Simulation summary

Crystal & Space group & Method & Average energy of the filled Au d states [eV] \\
\hline
AuFr & Pm-3m & r2SCAN meta-GGA & -2.06 \\